Computed values

- gas-phase protolysis Cu(dmap)2 + HN(CH3)2 → Cu(N(CH3)2)(dmap) + Hdmap, Hdmap: 1-dimethylamino-2-propanol, dmap: 1-dimethylamino-2-propoxide: ωB97X-D3(BJ) reaction entropy change ΔS at 298 K and a pressure of 1 bar 52.3 J/(mol K), ZPE contribution to the enthalpy of reaction -6.1 kJ mol⁻¹
- 4H-SiC (P63mc) with a substitutional Pb concentration of 3.0×10²¹/cm³ (6.25% of C lattice sites), r2SCAN cell dimensions of the dopant-free crystal, periodic neutral dopants, h site 4-fold coordinated by Si, local point group 3m, spin-orbit effects excluded: r2SCAN meta-GGA (remark: not checked against measurements; the structure may be peculiar to so small a cell; another form is close in energy, and other methods may prefer it; the doped cell is a semimetal) computed mean energy of the second-lowest Pb p level in the gap (above the valence band edge) 2.72 eV, computed bottom of the second-lowest Pb p level in the gap (above the valence band edge) 2.47 eV, computed top of the second-lowest Pb p level in the gap (above the valence band edge) 3.29 eV, filling of the second-lowest Pb p level in the gap 13 %, share on Pb of the second-lowest Pb p level in the gap 36 %
- a-In–Ga–Zn–O with cation ratio In:Ga:Zn = 1:3:6, Ga atom (bonded to 4 O; 2.69 Å from the defect) at an O vacancy (charge +2; the missing O was bonded to 2 Ga and 1 Zn; nearest metals Ga at 1.8 Å, Zn at 1.9 Å, Ga at 2.7 Å, In at 3.1 Å and Zn at 3.1 Å): r2SCAN meta-GGA (remark: such values missed their lab check; a learned potential made the glass) ⁷¹Ga quadrupole coupling C_Q (eQV_zz/h) -10.7 MHz, asymmetry ηQ of the quadrupole coupling tensor 0.87
- Nb adatom on Re(0001): r²SCAN+rVV10 d_min(adatom–Re) at the saddle point of the lowest-energy hopping path 2.40 Å, saddle-point height over the outermost atom of the clean surface, lowest-energy hopping path 1.91 Å, q_Bader at the saddle point of the easiest hop 0.65 e, magnitude of the adatom's Hirshfeld spin moment at the transition state of the lowest-barrier hop 0.27 μ_B
- amorphous SiO2 with 4.1 OH per nm², reaction O-H* + O-GeI3* → (O)2GeI2* + HI (later ligand exchange; following O-H* + GeI4 → O-GeI3* + HI; the grafted Ge is bonded to one O of the surface), 1.45 nm² cell: ωB97M-V//r²SCAN+rVV10 with a CCSD(T) cluster correction (remark: not checked against measurements; one patch of a glass that a learned potential made) reaction energy to the separated products 0.99 eV, pre-desorption reaction energy (to adsorbed products) 0.63 eV, energy required to desorb the gaseous product 0.35 eV
- monoclinic Ga2O3, S substituting for O neighboring an O vacancy (S_{O}–V_{O}), at O sites with 3 Ga neighbors (average 1.91 Å) and 3 Ga neighbors (average 1.91 Å), spin moment 0 μB in the +2 charge state and 1 μB in the +1 charge state, with the +2 charge state in a metastable structure: HSE06 hybrid DFT (remark: one charge is never the lowest (negative U); such energies were too low in their lab check) E_opt (vertical), electron photoionization to the conduction band from charge +1 2.39 eV
- otherwise H-terminated Si(001)-(2×1) with rebonded SB steps, reaction SiCl4(g) → SiCl3* + Cl* (dissociative adsorption) at two neighbouring rebonded atoms at a step's foot (bare Si and bare Si), 4.73 nm² simulation cell: r²SCAN+rVV10 zero-point vibrational energy (ZPVE) correction to the adsorption energy of the reactant before it reacts 0.01 eV, ZPE(product) − ZPE(separated reactants) 0.03 eV
- silicon–hydrogen bond cleavage by the HF2⁻ ion in water for silicon modeled as a SiH(SiH3)2-H cluster, cluster-continuum, 1 added explicit waters, etchant at 1 M, addition–elimination via an adduct: LC-ωPBE-D3(BJ)/SMD//B3LYP-D4 (remark: this method missed its lab check; the change with temperature is unreliable; rough, as its top isn't a saddle; with so few waters the barrier may be far off) base-10 logarithm of the per-bond Eyring rate in s⁻¹ at 80 °C and an etchant concentration of 1 mol L⁻¹ -1.0
- 4H-SiC (P63mc) with a substitutional Be concentration of 1.3×10²¹/cm³ (2.78% of Si lattice sites), r2SCAN cell dimensions of the dopant-free crystal, periodic neutral dopants, h site 4-fold coordinated by C, local point group 3m, spin-orbit effects excluded: TASK on r²SCAN geometries (remark: not checked against measurements; another form is close in energy, and other methods may prefer it) shift of the valence band maximum on doping, referenced to the host atomic cores 0.305 eV, Bloch character retained by the valence band edge 60 %, VBM weight on Be 3.9 %, minority-spin VBM minus majority-spin VBM 0.137 eV, ΔE_CBM (doped minus undoped, host cores aligned) 0.140 eV, CBM spectral weight 99 %
- hydroxylated α-Al2O3(0001) surface (15.3 bridging OH nm⁻²), reaction O-H* + Ga2Cl6 → O-Ga2Cl5* + HCl (first ligand exchange), 1.37 nm² simulation cell: r²SCAN+rVV10 (remark: not checked against measurements; a bond of the adsorbed molecule has already changed) pre-reaction adsorption energy, negative when bound -2.47 eV
- complexation reaction [MoO(OH)3(H2O)] + C2H4O2 → [MoO(C2H3O2)(OH)2(H2O)2] in water, ligand, in any protonation state: acetate: r²SCAN-D4/SMD//B3LYP-D4 with 12 explicit outer waters (remark: not checked against measurements, and ωB97M-V/SMD's mean absolute error on binding constants is 2.5 log units) base-10 logarithm of the equilibrium constant at 25 °C 2.1
- the reaction Si2Cl6* → SiCl2SiCl3* + Cl* on Si-terminated TaSi2(10-12) precovered with 11.8 Si per nm², 1.53 nm² cell: r²SCAN+rVV10//rev-vdW-DF2 (remark: the same calculation in rev-vdW-DF2 missed its lab check on clean surfaces' barriers) activation energy (Ea) relative to the adsorbed reactant state 0.77 eV, transition-state energy relative to the gas-phase reactant 0.10 eV, ΔETS relative to the clean surface (gas-phase reference for both) 0.23 eV